Computed values

luzonite Ga3AlAs4 in P-43m, Hf on Ga's site, an ordered alloy / r²SCAN with HSE06 band edges (remark: such peaks were too low in GaN; this method missed its lab check on levels) / emission peak if radiative (hole capture at charge 0) 1.27 eV
Pb2ZrTiO6 in R3m, Pt in an interstitial position / r²SCAN with HSE06 band edges (remark: a lower state may be missing; a charge may not be stable; such peaks were too low in GaN) / emission peak if radiative (electron capture at charge +3) 2.17 eV
Si2CN4 in Aea2, substitutional Ca impurity at the Si site / r²SCAN with HSE06 band edges + a polaron self-interaction correction (remark: such peaks were too low in GaN) / emission peak if radiative (electron capture at charge -1) 2.78 eV
GaAlSb2 in P-4m2, substitutional Hf impurity at the Ga site, an ordered alloy / r²SCAN+rVV10 with HSE06 band edges (remark: such peaks were too low in GaN; this method missed its lab check on levels) / emission peak if radiative (hole capture at charge 0) 0.76 eV